- PbZrF6 in Cmme, no. 67: r²SCAN+rVV10 energy change on hydrolysis to give HF 0.74 eV per H₂O
- K3CoF6 in P2_1/c, no. 14, anion: F: r²SCAN+U energy change on hydrolysis to give HF -0.20 eV per H₂O
- PbThF6 in Pc, no. 7: r²SCAN+rVV10 energy change on hydrolysis to give HF 1.13 eV per H₂O
- ZnTiF6 in R-3: r²SCAN energy change on hydrolysis to give HF 0.56 eV per H₂O
- cubic CaHfF6, anion: F: r²SCAN energy change on hydrolysis to give HF 0.84 eV per H₂O
- MgZrF6 in R-3, no. 148: r²SCAN+rVV10 (remark: the crystal is unstable) energy change on hydrolysis to give HF 0.52 eV per H₂O